DFT results

intermetallic La₂NiPdCu (space group P2₁/m, no. 11); r2SCAN meta-GGA; states at the Fermi level: 0.68 per eV per atom
intermetallic MgRh₂Cu (space group C2/m, no. 12); r2SCAN meta-GGA; states at the Fermi level: 0.68 per eV per atom
intermetallic ScCoSn₃ (space group Cmmm, no. 65); r2SCAN meta-GGA; states at the Fermi level: 0.49 per eV per atom
intermetallic Fe₂Ni (space group Cmcm, no. 63); r2SCAN meta-GGA; states at the Fermi level: 0.41 per eV per atom